Computed values

1. CdZnO2 (R3m), neutral Zn interstitial, 28-atom cell, from the pure elements: LDA (remark: doubtful: it includes the strain energy of another functional's geometry) formation enthalpy 0.27 eV
2. ZrSnTe4 (P3m1), neutral O_i center, 24-atom cell, from the pure elements: SevenNet-0 (machine-learned potential) (remark: doubtful: it includes the strain energy of another functional's geometry) formation enthalpy -2.57 eV
3. LaOs4As12 (Im-3), neutral V_As center, 34-atom cell, from the pure elements: optB88-vdW (remark: doubtful: it includes the strain energy of another functional's geometry) formation enthalpy 2.88 eV
4. In8Se5S3 (Pm), neutral S_Se center (site 1 of 5), 32-atom cell, from the pure elements: optB88-vdW (remark: doubtful: it includes the strain energy of another functional's geometry) formation enthalpy -0.31 eV
5. Hf2TaS5Se (P3m1), neutral Ta_Hf center (site 2 of 2), 36-atom cell, from the pure elements: PET-MAD-S 1.6 (machine-learned potential) (remark: doubtful: it includes the strain energy of another functional's geometry) formation enthalpy 1.83 eV
6. La2C3 (I-43d), neutral C interstitial, 40-atom cell, La-rich: PBE+D3(BJ) (remark: doubtful: it includes the strain energy of another functional's geometry) formation enthalpy 3.23 eV
7. In4GaAs5 (Cm), neutral As_In center (site 2 of 2), 30-atom cell, from the pure elements: PBE formation enthalpy 1.53 eV
8. Nb2S2SeTe (P3m1), neutral V_S center (site 1 of 2), 24-atom cell, from the pure elements: PBE (remark: doubtful: it includes the strain energy of another functional's geometry) formation enthalpy 2.55 eV